DFT results

formula; space group; system; functional; remark; result
low quartz (SiO2); -; Zr atom occupying a Si lattice site next to interstitial Cu (Zr_Si–Cu_i); HSE06; the host may rearrange around Zr_Si–Cu_i(-1); "(+/-) transition level above the valence band 5.56 eV; (+/-) transition level below the conduction band 2.22 eV"
MgBeSi2P4; I-4, tetragonal; C atom occupying a P lattice site (CP); DD-RSH-CAM; further charges may be stable; "(+/0) donor level above the valence band 0.10 eV; (+/0) donor level below the conduction band 1.99 eV; (0/-) acceptor level above the valence band 0.37 eV; (0/-) acceptor level below the conduction band 1.72 eV"
B-Ta2O5; C2/c, monoclinic; As atom occupying a Ta lattice site (AsTa); HSE06; -; "(2+/+) double donor level above the valence band 0.56 eV; (2+/+) double donor level below the conduction band 4.14 eV; (+/0) donor level above the valence band 0.86 eV; (+/0) donor level below the conduction band 3.84 eV; (0/2-) transition level above the valence band 3.03 eV; (0/2-) transition level below the conduction band 1.68 eV"
BaAs2; Pc; As vacancy, site 2a at 0.11 0.49 0.24; HSE06; -; "(+/-) transition level above the valence band 0.55 eV; (+/-) transition level below the conduction band 0.27 eV"
Bi2O3; P-42_1c, tetragonal; Pb atom occupying a Bi lattice site (PbBi); HSE06; -; "(+/-) transition level above the valence band 1.11 eV; (+/-) transition level below the conduction band 1.56 eV"
KTlO2; R-3m, rhombohedral; antisite K on the Tl sublattice (KTl); DD-RSH-CAM; further charges may be stable; "(-/2-) double acceptor level above the valence band 2.18 eV; (-/2-) double acceptor level below the conduction band 0.82 eV"
Zn2SnO4; P4122; Sn on Zn's site, site 4a at 0 0.22 0; DD-RSH-CAM; further charges may be stable; "(2+/+) double donor level above the valence band 4.70 eV; (2+/+) double donor level below the conduction band 0.11 eV; (+/0) donor level above the valence band 4.78 eV; (+/0) donor level below the conduction band 0.03 eV"
Na2Te2O5; C2/c, monoclinic; O vacancy (VO), site 8f at 0.25 0.25 0.37; r2SCAN with HSE06 band edges; further charges may be stable; "(2+/0) transition level above the valence band 1.80 eV; (2+/0) transition level below the conduction band 2.28 eV"
HgBeSe2; I-42d, tetragonal; Hg vacancy (VHg); r2SCAN with HSE06 band edges; -; "(2+/0) transition level above the valence band 0.37 eV; (2+/0) transition level below the conduction band 1.49 eV; (0/-) acceptor level above the valence band 0.41 eV; (0/-) acceptor level below the conduction band 1.45 eV; (-/2-) double acceptor level above the valence band 0.59 eV; (-/2-) double acceptor level below the conduction band 1.27 eV"
ordered Hf0.5Zr0.5O2; Pc, monoclinic; La atom occupying a Hf lattice site next to the O vacancy (LaHf–VO), an ordered alloy; r2SCAN; -; "(2+/+) double donor level above the valence band -0.20 eV; (+/0) donor level above the valence band 3.13 eV; (0/-) acceptor level above the valence band 3.77 eV; (-/2-) double acceptor level above the valence band 4.32 eV; (2-/3-) triple acceptor level above the valence band 4.40 eV"
Li3BS3; Pnma, orthorhombic; S vacancy (VS); DD-RSH-CAM; -; "(-/2-) double acceptor level above the valence band 5.05 eV; (-/2-) double acceptor level below the conduction band 0.41 eV"
chalcopyrite CuGaSe2; -; interstitial H (H_i); r2SCAN with HSE06 band edges; -; "(+/-) transition level above the valence band 0.94 eV; (+/-) transition level below the conduction band 0.41 eV"